Simulation summary

formula  case  functional  remark  ²⁵Mg quadrupolar coupling constant CQ [MHz]
MgO (magnesium oxide)  complex of the O vacancy and N replacing O, charge +2, spin 1/2, about C2 symmetry, nucleus: Mg with 5 O at 2.08 to 2.13 Å and 1 N at 2.22 Å, 2.22 Å from the atom with the most spin, mean of 2 alike  DD-PBE0 on HSE06 geometries  the sign means little, as η is near 1  1.35